{"formula": "monoclinic CsTe4", "sg": "P21/c", "xc": "DFT-HSE06", "E_form [eV atom⁻¹]": -0.45}
{"formula": "orthorhombic Sc2SbSe", "sg": "Pmmn", "xc": "DFT-r2SCAN", "plasma frequency anisotropy ωp,mid/ωp,max along the principal axes": 0.77, "flat-surface solar absorptance [%]": 62, "daylight transmittance at a film thickness of 10 nm [%]": 40, "plasmonic quality factor −ε1/ε2 at 633 nm": 0.00, "R(633 nm) [%]": 35, "reflectance difference between polarizations at 633 nm [points]": 1}